Simulation summary

1. Ca5MnP4 (Cm): DFT (r2SCAN) maximum spin moment within an atomic sphere 3.99 μB
2. Mg6NiPt5 (Cmmm): DFT (r2SCAN) cell volume per atom 15.2 Å³ per atom
3. VCrB2 (Amm2): DFT (r2SCAN) 3d orbital population per V atom (occupied states) 3.9, mean energy of the filled vanadium 3d states measured from the Fermi level -2.95 eV, 3d orbital population per Cr atom (occupied states) 5.2, mean energy of the filled chromium 3d states measured from the Fermi level -2.84 eV, 2p orbital population per B atom (occupied states) 2.6, mean energy of the filled boron 2p states measured from the Fermi level -5.13 eV
4. Nb4FeCo (I422): DFT (r2SCAN) B0 181 GPa